Compound	Case	Theory	Remark	Relaxation volume (charge +1, Fermi level at the valence band top) [Å³]	Relaxation volume (charge +1, Fermi level at the conduction band bottom) [Å³]
rock-salt MgO	complex of a Sc-for-Mg substitution and a N-for-O substitution, lowest-energy structure taken separately for each charge	r²SCAN	not checked against measurements	7.6	17.4